alpha-Al₂O₃, nitrogen interstitial (Nᵢ), charge +1, spin 1, about C1 symmetry, nucleus: Al with 6 O at 1.79 to 1.99 Å, 2.4 Å from the atom with the most spin by HSE06 (remark: a lower, rearranged state exists; the ground state is unsure; the isotropic part lacks core polarization) => principal ²⁷Al hyperfine value (smallest in size) 8.75 MHz, principal ²⁷Al hyperfine value (middle in size) 9.01 MHz, principal ²⁷Al hyperfine value (largest in size) 15.2 MHz